First-principles data

monoclinic Pd2P2O7 (palladium pyrophosphate) (C2/m) / r²SCAN / E_above_hull 46 meV/atom / atomization energy per atom 4.76 eV/atom / density ρ 4.60 g/cm^3
vacancy-ordered double perovskite Rb2PdBr6 (Fm-3m) / r²SCAN+rVV10 / m*_DOS (electrons) 0.91 mₑ / effective density of states at the conduction band edge at 300 K 2.2e+19 per cm³ / splitting between the lowest and second-lowest conduction bands 1.03 eV / hole effective mass 1.4 mₑ / effective hole mass for density of states calculations 5.5 mₑ / 300 K effective density of valence-band states NV 3.3e+20 per cm³
Rb3PuO4(OH)2·H2O (P21/c) / r²SCAN / elastic constant C11 38.9 GPa / elastic constant C12 16.3 GPa / elastic constant C13 22.0 GPa / elastic constant C22 47.2 GPa / elastic constant C23 25.8 GPa / elastic constant C33 50.9 GPa
orthorhombic SnRh6Cr5 (Immm) / r²SCAN / average volume of chromium atoms by Bader partitioning 10.5 Å^3 / average volume of rhodium atoms by Bader partitioning 17.0 Å^3 / average volume of tin atoms by Bader partitioning 15.4 Å^3
monoclinic LaOHBr2 (P2_1/m) / HSE / calculated energy band gap 4.8 eV
monoclinic PaCs2S3 (C2/m) / r²SCAN+rVV10 / effective electron mass at 9° to the a direction 3.2 mₑ / electron effective mass in a direction tilted 9 degrees from the perpendicular to the ab plane 3.6 mₑ / electron mass parallel to the b-axis 5.7 mₑ
monoclinic Ga8O18B4 (Cm) / r²SCAN / heat of formation -2.2 eV/atom
orthorhombic AuRb4OI (Cmcm) / r²SCAN+rVV10 / calculated spin-orbit-corrected direct band-gap energy 1.14 eV